First-principles data

compound & system & theory & remark & lg of the substrate-to-substrate uptake rate ratio, Ru(0001) divided by HfO$_2$, T = 150 °C & lg of the substrate-to-substrate uptake rate ratio, Ru(0001) divided by HfO$_2$, T = 250 °C \\
\hline
clean ruthenium (0001) versus OH-terminated amorphous HfO$_2$ (6.7 OH/nm²) & initial uptake of HfI4 after the inhibitor acetylacetone (enol) (100 Pa; a full layer wherever it stays), precursor supplied at 10 Pa & transition-state theory on optB88-vdW//r2SCAN+rVV10 (no better than guessing on published processes) & r2SCAN+rVV10 missed its lab check on sticking probabilities; first steps on ideal surfaces, not a film's selectivity; one patch of a glass that a learned potential made; this approach missed its lab check on selectivity; uptake on HfO2 is rough; uptake on Ru(0001) is rough & 10.2 & 9.3 \\